{"compound": "OsRuSb4", "space_group": "#10", "method": "PET-MAD-S 1.6 (machine-learned potential)", "enthalpy of formation [eV/atom]": -0.17}
{"compound": "GeO6SiSr2", "space_group": "#4", "method": "MACE-MPA-0 (machine-learned potential)", "enthalpy of formation [eV/atom]": -2.79}
{"compound": "PVZr", "space_group": "#189", "method": "DFT-r2SCAN", "remark": "doubtful", "enthalpy of formation [eV/atom]": -1.18}
{"compound": "AgScSn", "space_group": "#186", "method": "DFT-PBEsol", "enthalpy of formation [eV/atom]": -0.54}
{"compound": "BaIrRhSi2", "space_group": "#119", "method": "DFT-PBEsol", "enthalpy of formation [eV/atom]": -0.86}
{"compound": "Al5As2P2Sb", "space_group": "#160", "method": "DFT-r2SCAN", "enthalpy of formation [eV/atom]": -0.56}
{"compound": "Ag2BeSe4Sn", "space_group": "#82", "method": "DFT-PBEsol", "enthalpy of formation [eV/atom]": -0.34}
{"compound": "CrFe2Ti", "space_group": "#123", "method": "MS0", "remark": "doubtful", "enthalpy of formation [eV/atom]": -0.03}
{"compound": "CN2TiV2", "space_group": "#8", "method": "rev-vdW-DF2", "remark": "doubtful: it includes the strain energy of another functional's geometry", "enthalpy of formation [eV/atom]": -1.06}
{"compound": "Nb5WC3", "space_group": "P3m1", "method": "rMS-RPBEl", "enthalpy of formation [eV/atom]": -0.47}
{"compound": "Ru6TaW", "space_group": "#123", "method": "DFT-PBEsol", "enthalpy of formation [eV/atom]": -0.10}
{"compound": "L12 Pd3Pt", "method": "DFT (LDA)", "enthalpy of formation [eV/atom]": -0.02}